Calculated properties

Hf₃TiN₄ (space group Pm-3m) was studied in WC (remark: doubtful: it includes the strain energy of another functional's geometry), where its energy of mixing from TiN and HfN in the Fm-3m structure equals 22.01 meV/atom.